Simulation summary

When the reaction Ge-Se + HF → Ge-F + H-Se of one molecule with one Ge-Se bond in amorphous GeSe (at one 2.4 Å bond picked as typical, with the attacked Ge bonded to 4 Se, and the leaving Se to 2 Ge at an angle of 98° to the bond, in the product) is calculated with r²SCAN+rVV10 (remark: a learned potential made the glass), the q_Bader(attacked Ge) is 1.31 e, the net atomic charge of the leaving Se from Bader analysis is -0.20 e, the Bader charge q of the F from the incoming molecule is -0.75 e and the transferred-H Bader charge is -0.02 e.